Density: calculated and measured

### forsterite (Mg2SiO4)
| source | value | notes |
|---|---|---|
| r2SCAN | 3.23 g/cm³ | calculated |
| PBEsol | 3.219 g/cm³ | calculated |
| HSEsol | 3.29 g/cm³ | calculated |
| derived from the RPA on the volume (on r2SCAN's orbitals) | 3.235 g/cm³ | calculated |
| HSE06 | 3.23 g/cm³ | calculated |
| experiment | 3.21 g/cm³ | orthorhombic, 298 K |
| experiment | 3.222 g/cm³ | 300 K |
| experiment | 3.22 g/cm³ | olivine |

### ferruccite (NaBF4) (Cmcm)
| source | value | notes |
|---|---|---|
| PBE0 | 2.47 g/cm³ | calculated |
| r2SCAN | 2.62 g/cm³ | calculated |
| PBEsol | 2.524 g/cm³ | calculated |
| HSE06 | 2.47 g/cm³ | calculated |
| PBE | 2.37 g/cm³ | calculated |
| experiment | 2.47 g/cm³ | orthorhombic |
| experiment | 2.49 g/cm³ | ferruccite, observed |
| experiment | 2.496 g/cm³ | ferruccite |

### tetragonal BaTiO3 (P4mm)
| source | value | notes |
|---|---|---|
| PBEsol | 6.072 g/cm³ | calculated |
| r2SCAN | 5.97 g/cm³ | calculated |
| HSE06 | 6 g/cm³ | calculated |
| PBE | 5.762 g/cm³ | calculated |
| LDA | 6.235 g/cm³ | calculated |
| experiment | 6.02 g/cm³ | 300 K |

### TbB4 (P4/mbm)
| source | value | notes |
|---|---|---|
| PBE | 6.57 g/cm³ | calculated |
| r2SCAN | 6.6 g/cm³ | calculated |
| experiment | 6.5 g/cm³ | tetragonal |
| experiment | 6.57 g/cm³ | ThB4 type, X-ray density, neutron powder diffraction |

### Zr3Al2 (P42/mnm)
| source | value | notes |
|---|---|---|
| r2SCAN | 5.31 g/cm³ | calculated |
| PBEsol | 5.46 g/cm³ | calculated |
| r2SCAN+rVV10 | 5.35 g/cm³ | calculated |
| experiment | 5.34 g/cm³ | X-ray density |

### alpha-Ho2Si2O7
| source | value | notes |
|---|---|---|
| r2SCAN | 6.39 g/cm³ | calculated |
| experiment | 6110 kg/m³, or 6.11 g/cm³ | 293 K |
| experiment | 6.15 g/cm³ | type B (triclinic), powder, X-ray density |

### Gd5Si4 (Pnma)
| source | value | notes |
|---|---|---|
| r2SCAN | 6.91 g/cm³ | calculated |
| experiment | 7.062 g/cm³ | X-ray |

### A15 W
| source | value | notes |
|---|---|---|
| PBEsol | 19.16 g/cm³ | calculated |
| r2SCAN | 18.92 g/cm³ | calculated |
| PBE | 18.63 g/cm³ | calculated |
| experiment | 19 g/cm³ | β (A15) |
| experiment | 19.1 g/cm³ | β (A15, Cr3Si type), pycnometric |
| experiment | 18.94 g/cm³ | β, cubic, X-ray density |
| experiment | 18.97 g/cm³ | β, cubic |

### Ag2SiS3 (P21/c)
| source | value | notes |
|---|---|---|
| r2SCAN+D4 | 4.48 g/cm³ | calculated |
| r2SCAN | 4.38 g/cm³ | calculated |
| r2SCAN+rVV10 | 4.49 g/cm³ | calculated |
| PBEsol | 4.584 g/cm³ | calculated |
| HSE06 | 4.25 g/cm³ | calculated |
| experiment | 4.3988 g/cm³ | monoclinic, calculated from X-ray cell |

### Hf2SnC MAX phase
| source | value | notes |
|---|---|---|
| r2SCAN | 11.69 g/cm³ | calculated |
| PBE | 11.54 g/cm³ | calculated |
| PBEsol | 11.94 g/cm³ | calculated |
| r2SCAN+rVV10 | 11.8 g/cm³ | calculated |
| experiment | 11.8 g/cm³ | - |

### pyrochlore La2Hf2O7 (Fd-3m)
| source | value | notes |
|---|---|---|
| HSE06 | 7.95 g/cm³ | calculated |
| PBE | 7.807 g/cm³ | calculated |
| LDA | 8.28 g/cm³ | calculated |
| PBE0 | 7.95 g/cm³ | calculated |
| r2SCAN | 7.93 g/cm³ | calculated |
| experiment | 7.84 g/cm³ | pyrochlore |

### orthorhombic tridymite (SiO2) (C2221)
| source | value | notes |
|---|---|---|
| PBE | 2.117 g/cm³ | calculated |
| PBEsol | 2.163 g/cm³ | calculated |
| r2SCAN | 2.21 g/cm³ | calculated |
| HSE06 | 2.146 g/cm³ | calculated |
| experiment | 2.26 g/cm³ | α-tridymite, natural mineral |